Simulation summary

Crystal & Functional & Remark & E⁰ vs. standard hydrogen electrode [V] \\
\hline
aqueous half-reaction [WO(OH)3(H2O)2] + e⁻ ⇌ [W(OH)5(H2O)]⁻ & r2SCAN-D4/SMD//B3LYP-D4 with no outer waters and a literature proton hydration energy & the same calculation in ωB97M-V/SMD missed its lab check; the method's mean absolute error on like measurements is 0.26 V & -1.71 \\
[Ti(OH)3(H2O)3]⁺/⁰ couple in water & ωB97M-V/C-PCM//B3LYP-D4 with no outer waters and a literature proton hydration energy & the same calculation in ωB97M-V/SMD missed its lab check & -0.46 \\